Q: What does HSE06 ΔSCF on r2SCAN geometries give for an O atom (neighbours Ga at 1.83 Å (which has 4 O), Zn at 1.85 Å (3 O), Zn at 1.94 Å (3 O); 2.5 Å from the defect) at an O vacancy holding one H (charge +1; as H on metal; the missing O was bonded to 2 Ga and 1 Zn; nearest metals Ga at 1.8 Å, Zn at 2.3 Å, Ga at 2.3 Å, Zn at 3.1 Å and Ga at 3.1 Å) in amorphous In-Ga-Zn oxide (In:Ga:Zn = 1:3:6) (remark: not checked against measurements; a learned potential made the glass; without the cell's charged background, about 0.2 eV higher per unit of positive charge)?
A: The O 1s BE shift vs. mean O BE of the defect-free film is 0.35 eV.

Task: estimate the r2SCAN-D4//ωB97X-D3(BJ) result for the gas-phase reaction Hf(CH3)2Cp2 + Si(OH)(NH2)3 → Hf(OSi(NH2)3)(CH3)Cp2 + CH4 (second reactant: a molecular model of a silanol on nitride; surface modeled: silicon nitride) (remark: not checked against measurements).
Answer: ΔrH(298 K) -195.6 kJ/mol